DFT results

We ran r2SCAN on the TiIrGe(11-20) surface (P-6m2) (d_slab = 8.5 Å) and found that its mean nearest-neighbour (NN) spacing is 2.527 Å, its slab thickness between the outermost nuclei is 6.860 Å and its shortest nearest-neighbor distance is 2.408 Å.

When the Nb6WPd(100) surface (I4/mmm) (d_slab = 9.2 Å) is calculated with r2SCAN, the mean nearest-neighbour (NN) spacing is 2.724 Å, the slab thickness between the outermost nuclei is 6.919 Å and the shortest nearest-neighbor distance is 2.646 Å.

When CaIr2RhAl4 (R-3m) is calculated with LDA (remark: doubtful: it includes the strain energy of another functional's geometry), the heat of formation is -0.82 eV atom⁻¹.

When Cd substituting for Ir in NbIr (P4/mmm) (1 in 16) is calculated with PBEsol, the substitution energy is 1.48 eV.

We ran rVV10 on a neutral Te monovacancy (site 3 of 4) in Mo2VReTe8 (Imm2) (calculated in a cell of 24 atoms) and found that its theoretical energy of the lowest unoccupied state relative to the highest occupied state is 0.137 eV.

We ran BLYP on a neutral Si monovacancy (site 2 of 3) in SrLaSi3 (Cmcm) (calculated in a cell of 30 atoms) and found that its density of states N(E) averaged over approximately EF ± 0.4 eV is 0.481 states/eV per atom.

When the Cs4RuO4(001) surface (I4/m) (d_slab = 8.8 Å) is calculated with BEEF-vdW (remark: not the ground state; doubtful: the result may have an error that comes from the set-up or the analysis), the electron affinity χ is 1.91 eV.

We ran TM on YPt6Ga (P4/mmm) and found that its density of states N(E) averaged over approximately EF ± 0.4 eV is 0.594 states/eV per atom.

When TaNbSn (I4mm) is calculated with r2SCAN-L, the density of states N(E) averaged over approximately EF ± 0.2 eV is 0.450 states/eV per atom and the average Fermi velocity is 4.507 10⁵ m/s.

We ran DD-r2SCANH on HfGeN2O (Cm) and found that its theoretical width of the largest electronic gap close to EF is 4.584 eV and its theoretical energy of the lowest unoccupied state relative to the highest occupied state is 4.584 eV.

When a neutral Zn monovacancy (site 2 of 2) in BeZn3S2Se2 (Cmm2) (32-atom simulation cell, with respect to the elemental phases) is calculated with SevenNet-l3i5+D3(BJ) (machine-learned potential), the formation enthalpy is 3.31 eV.

When SnGe6Se5Te2 (Imm2) is calculated with GW (G₀W₀@r2SCAN) (remark: doubtful), the theoretical Eg is 0.15 eV.

We ran BEEF-vdW on a neutral Pt-on-Rh antisite in Ir2RhPt (P4/mmm) (32-atom cell) and found that its density of states N(E) averaged over approximately EF ± 0.4 eV is 1.343 states/eV per atom.

We ran r2SCAN on the ZrPd4Zn5(110) surface (P4/mmm) (d_slab = 6.5 Å) and found that its WF is 4.47 eV.

When the (100) surface of LaPd7As2 (I4/mmm) (4.1 Å film) is calculated with r2SCAN, the E_surf is 1.15 J/m2.

When the CuWO4(001) surface (P21/c) (d_slab = 7.9 Å) is calculated with r2SCAN (remark: not the ground state), the maximum atom-resolved spin moment is 0.683 μB.